Simulation summary

With DFT (r2SCAN), we obtain for LaZn$_2$AsN (space group Cmcm, no. 63) an imaginary part of the interband dielectric function at 0.5 eV of 11, an imaginary part of the interband dielectric function at 0.75 eV of 9.0, an imaginary part of the interband dielectric function at 1 eV of 12, an imaginary part of the interband dielectric function at 1.25 eV of 9.6, an imaginary part of the interband dielectric function at 1.5 eV of 6.5 and an imaginary part of the interband dielectric function at 2 eV of 5.8. With DFT (r2SCAN), we obtain for the La-Ni-Zn-Al compound LaNiZnAl (space group R3m, no. 160) an imaginary part of the interband dielectric function at 0.5 eV of 67, an imaginary part of the interband dielectric function at 0.75 eV of 53, an imaginary part of the interband dielectric function at 1 eV of 42, an imaginary part of the interband dielectric function at 1.25 eV of 26, an imaginary part of the interband dielectric function at 1.5 eV of 21 and an imaginary part of the interband dielectric function at 2 eV of 14. Calculations on the Y-Ni-Ag compound Y$_4$NiAg (space group F-43m, no. 216) with DFT (r2SCAN) yield an imaginary part of the interband dielectric function at 3 eV of 9.7 and an imaginary part of the interband dielectric function at 5 eV of 4.7. Calculations on the hafnium zirconium germanide Hf$_3$Zr$_2$Ge$_3$ (space group P6$_3$/mcm, no. 193) with DFT (r2SCAN) yield an imaginary part of the interband dielectric function at 3 eV of 15 and an imaginary part of the interband dielectric function at 5 eV of 11. With DFT (r2SCAN), we obtain for the Ti-Pt-Au-Al compound TiPtAuAl (space group F-43m, no. 216) an imaginary part of the interband dielectric function at 3 eV of 17 and an imaginary part of the interband dielectric function at 5 eV of 14. Calculations on Y₄GaCTe (space group #63) with DFT (r2SCAN) yield an imaginary part of the interband dielectric function at 0.5 eV of 39, an imaginary part of the interband dielectric function at 0.75 eV of 23, an imaginary part of the interband dielectric function at 1 eV of 21, an imaginary part of the interband dielectric function at 1.25 eV of 20, an imaginary part of the interband dielectric function at 1.5 eV of 20 and an imaginary part of the interband dielectric function at 2 eV of 14. Calculations on the Ba-Zn-Ga-Al compound BaZnGaAl$_2$ (space group I4mm, no. 107) with DFT (r2SCAN) yield an imaginary part of the interband dielectric function at 0.5 eV of 40, an imaginary part of the interband dielectric function at 0.75 eV of 27, an imaginary part of the interband dielectric function at 1 eV of 20, an imaginary part of the interband dielectric function at 1.25 eV of 19, an imaginary part of the interband dielectric function at 1.5 eV of 20 and an imaginary part of the interband dielectric function at 2 eV of 27. Calculations on the calcium rhodium iridium arsenide Ca$_2$RhIr$_3$As$_4$ (space group P-4m2, no. 115) with DFT (r2SCAN) yield an imaginary part of the interband dielectric function at 3 eV of 8.2 and an imaginary part of the interband dielectric function at 5 eV of 6.7. Calculations on the Hf-Au-Zn compound Hf$_4$AuZn (space group P4/mmm, no. 123) with DFT (r2SCAN) yield an imaginary part of the interband dielectric function at 0.5 eV of 47, an imaginary part of the interband dielectric function at 0.75 eV of 32, an imaginary part of the interband dielectric function at 1 eV of 31, an imaginary part of the interband dielectric function at 1.25 eV of 23, an imaginary part of the interband dielectric function at 1.5 eV of 21 and an imaginary part of the interband dielectric function at 2 eV of 23. Calculations on the Ca-Mg-Ga compound CaMg$_6$Ga$_2$ (space group P4/mmm, no. 123) with DFT (r2SCAN) yield an imaginary part of the interband dielectric function at 0.5 eV of 86, an imaginary part of the interband dielectric function at 0.75 eV of 65, an imaginary part of the interband dielectric function at 1 eV of 41, an imaginary part of the interband dielectric function at 1.25 eV of 36, an imaginary part of the interband dielectric function at 1.5 eV of 35 and an imaginary part of the interband dielectric function at 2 eV of 20. Calculations on Ba2Pd2Au15 (space group R-3m) with DFT (r2SCAN) yield an imaginary part of the interband dielectric function at 0.5 eV of 75, an imaginary part of the interband dielectric function at 0.75 eV of 37, an imaginary part of the interband dielectric function at 1 eV of 21, an imaginary part of the interband dielectric function at 1.25 eV of 20, an imaginary part of the interband dielectric function at 1.5 eV of 18 and an imaginary part of the interband dielectric function at 2 eV of 15. With DFT (r2SCAN), we obtain for B20 MnSi (space group P213) an imaginary part of the interband dielectric function at 0.5 eV of 40, an imaginary part of the interband dielectric function at 0.75 eV of 45, an imaginary part of the interband dielectric function at 1 eV of 32, an imaginary part of the interband dielectric function at 1.25 eV of 22, an imaginary part of the interband dielectric function at 1.5 eV of 19 and an imaginary part of the interband dielectric function at 2 eV of 18. With DFT (r2SCAN), we obtain for the tantalum palladium sulfide Ta$_2$PdS$_5$ (space group C2/m, no. 12) an imaginary part of the interband dielectric function at 0.5 eV of 11, an imaginary part of the interband dielectric function at 0.75 eV of 21, an imaginary part of the interband dielectric function at 1 eV of 13, an imaginary part of the interband dielectric function at 1.25 eV of 6.4, an imaginary part of the interband dielectric function at 1.5 eV of 5.6 and an imaginary part of the interband dielectric function at 2 eV of 4.9. Calculations on the Sr-Mg-Zn compound Sr$_2$Mg$_6$Zn$_3$ (space group P-62m, no. 189) with DFT (r2SCAN) yield an imaginary part of the interband dielectric function at 3 eV of 5.7 and an imaginary part of the interband dielectric function at 5 eV of 2.0. Calculations on the calcium zinc silicide Ca$_3$Zn$_2$Si$_2$ (space group C2/m, no. 12) with DFT (r2SCAN) yield an imaginary part of the interband dielectric function at 0.5 eV of 18, an imaginary part of the interband dielectric function at 0.75 eV of 16, an imaginary part of the interband dielectric function at 1 eV of 16, an imaginary part of the interband dielectric function at 1.25 eV of 11, an imaginary part of the interband dielectric function at 1.5 eV of 9.8 and an imaginary part of the interband dielectric function at 2 eV of 20. With DFT (r2SCAN), we obtain for the Y-Zr-Cu compound YZr$_2$Cu$_6$ (space group P6/mmm, no. 191) an imaginary part of the interband dielectric function at 3 eV of 11 and an imaginary part of the interband dielectric function at 5 eV of 5.7.